Simulation summary

crystal & space group & method & result \\
\hline
orthorhombic Cs$_{2}$Mg$_{2}$Zn$_{6}$AsP$_{5}$ & No. 42 & r²SCAN0 & calculated E$_{g}$ 2.19 eV \\
trigonal Ni$_{2}$AgAl$_{3}$ & No. 156 & MS-PBEl & density of states within about 0.4 eV of the Fermi energy 0.478 states/eV per atom \\